Simulation summary

[SOGGA] Mg8YAg4 in C2/m, substitutional Cd on the Mg site (12-fold site), on 1 of 16 sublattice sites (remark: doubtful: it includes the strain energy of another functional's geometry): substitution energy E_sub = -0.18 eV